Simulation summary

| crystal | symmetry | method | result |
|---|---|---|---|
| C12H12CrO6 | R3c | r²SCAN+rVV10 | number of electrons in occupied 3d states per Cr atom 5.3; Cr 3d-band center vs. VBM (occupied states) -1.25 eV; number of electrons in occupied 1s states per H atom 0.6; H 1s-band center vs. VBM (occupied states) -6.10 eV; number of electrons in occupied 2p states per C atom 2.6; C 2p-band center vs. VBM (occupied states) -5.95 eV |
| ordered Sn0.8Ge0.2S | I4 | DFT (r2SCAN) | number of electrons in occupied 3p states per S atom 4.6; S 3p-band center vs. VBM (occupied states) -3.69 eV |
| Pd3TaMg2Sb3 | Cc | DFT (r2SCAN) | number of electrons in occupied 5p states per Sb atom 4.0; Sb 5p-band center vs. VBM (occupied states) -3.65 eV |
| SnSc2P | R-3m | DFT (r2SCAN) | number of electrons in occupied 3d states per Sc atom 1.9; scandium 3d band centre (filled states only, Fermi level at zero) -2.35 eV; number of electrons in occupied 5s states per Sn atom 1.5; tin 5s band centre (filled states only, Fermi level at zero) -7.28 eV; number of electrons in occupied 5p states per Sn atom 3.0; tin 5p band centre (filled states only, Fermi level at zero) -2.14 eV |
| Ga2Cu2ScCa | P-3m1 | DFT (r2SCAN) | number of electrons in occupied 4p states per Ga atom 2.9; gallium 4p band centre (filled states only, Fermi level at zero) -2.06 eV |
| Sn2Al3NiLa3 | P-62m | DFT (r2SCAN) | number of electrons in occupied 5d states per La atom 2.3; lanthanum 5d band centre (filled states only, Fermi level at zero) -2.13 eV; number of electrons in occupied 4f states per La atom 0.2; lanthanum 4f band centre (filled states only, Fermi level at zero) -1.57 eV; number of electrons in occupied 3d states per Ni atom 8.8; nickel 3d band centre (filled states only, Fermi level at zero) -1.95 eV |
| Y5Si4 | P2_1/c | DFT (r2SCAN) | number of electrons in occupied 4d states per Y atom 2.1; yttrium 4d band centre (filled states only, Fermi level at zero) -2.12 eV; number of electrons in occupied 3p states per Si atom 3.1; silicon 3p band centre (filled states only, Fermi level at zero) -2.46 eV |
| AlGa5La12 | Immm | DFT (r2SCAN) | number of electrons in occupied 5d states per La atom 2.1; lanthanum 5d band centre (filled states only, Fermi level at zero) -1.14 eV; number of electrons in occupied 4f states per La atom 0.1; lanthanum 4f band centre (filled states only, Fermi level at zero) -0.73 eV; number of electrons in occupied 4s states per Ga atom 1.2; gallium 4s band centre (filled states only, Fermi level at zero) -5.76 eV |